Calculated properties

LiAlS2 (P3m1), -3% biaxial strain in the (0001) plane by GW (G0W0@PBE) → computed band gap 3.46 eV